Computed values

Calculations on AlHg₂ZnSr₂ (space group P6̄m2, #187) with DFT (PBEsol) (remark: doubtful: the cell and its end members may not have kept one structure) yield a mixing energy relative to Sr₂Zn₃Al and Sr₂Hg₃Al in the P6̄m2 structure of -21.62 meV per atom.